amorphous InGaZnO_x (In/Ga/Zn molar ratio 2/1/3), O atom (neighbours Zn at 1.98 Å (which has 4 O), Zn at 1.98 Å (4 O), Zn at 2.09 Å (4 O), In at 2.10 Å (5 O); 2.54 Å from the defect) at an O vacancy (charge +2; the missing O was bonded to 1 In, 1 Ga and 2 Zn; nearest metals Zn at 2.1 Å, Zn at 2.3 Å, In at 2.4 Å, Ga at 2.4 Å and Zn at 3.3 Å), 1 eV smearing, energy calibration from the experimental ZnO peak position by r²SCAN with half a core hole (remark: such values missed their lab check; a learned potential made the glass) => onset energy of the oxygen K-edge NEXAFS spectrum at the 0.25 Mb level 531.36 eV, O K-edge absorption centroid position in the 528–548 eV window 538.64 eV, oxygen K-edge absorption peak energy (1st of 3 peaks) 535.5 eV, photon energy of O K-edge absorption peak 2 of 3 537.7 eV, energy position of peak 3 of 3 in the O K-edge absorption spectrum 541.4 eV
amorphous In-Zn oxide (In:Zn = 1:3), O atom (neighbours Zn at 1.95 Å (which has 4 O), Zn at 1.96 Å (4 O), In at 2.10 Å (5 O), Zn at 2.14 Å (4 O)), defect-free, quenched sample 6, 1 eV broadening, energy scale calibrated to ZnO's measured peak by r²SCAN with a full core hole (remark: such values missed their lab check; a learned potential made the glass) => onset energy of the oxygen K-edge NEXAFS spectrum at the 0.25 Mb level 531.72 eV, O K-edge absorption centroid position in the 528–548 eV window 538.47 eV, oxygen K-edge absorption peak energy (1st of 3 peaks) 535.1 eV, photon energy of O K-edge absorption peak 2 of 3 536.7 eV, energy position of peak 3 of 3 in the O K-edge absorption spectrum 539.6 eV
amorphous In-Zn oxide (In:Zn = 5:1), O atom (neighbours In at 2.09 Å (which has 5 O), In at 2.10 Å (6 O), In at 2.13 Å (5 O)), defect-free, quenched sample 6, 1 eV broadening, energy scale calibrated to ZnO's measured peak by r²SCAN with half a core hole (remark: such values missed their lab check; a learned potential made the glass) => onset energy of the oxygen K-edge NEXAFS spectrum at the 0.25 Mb level 531.10 eV, O K-edge absorption centroid position in the 528–548 eV window 538.29 eV, oxygen K-edge absorption peak energy (1st of 3 peaks) 533.7 eV, photon energy of O K-edge absorption peak 2 of 3 536.7 eV, energy position of peak 3 of 3 in the O K-edge absorption spectrum 539.9 eV
amorphous InGaZnO_x (In/Ga/Zn molar ratio 1/4/1), O atom (neighbours Ga at 1.83 Å (which has 4 O), Ga at 1.88 Å (5 O), In at 2.14 Å (5 O)), quenched structure 2, no defects, broadening of 1 eV, energy axis shifted so the ZnO peak matches experiment by r²SCAN with half a core hole (remark: such values missed their lab check; a learned potential made the glass) => onset energy of the oxygen K-edge NEXAFS spectrum at the 0.25 Mb level 532.40 eV, O K-edge absorption centroid position in the 528–548 eV window 539.18 eV, oxygen K-edge absorption peak energy (1st of 5 peaks) 534.1 eV, photon energy of O K-edge absorption peak 2 of 5 536.6 eV, energy position of peak 3 of 5 in the O K-edge absorption spectrum 539.6 eV, 4th peak energy in O K-XANES (of 5 peaks) 542.8 eV